First-principles data

FeZrBa2O6 (Fm-3m, no. 225) (at 6 GPa) was studied in PBEsol, where its theoretical Eg equals 0.00 eV.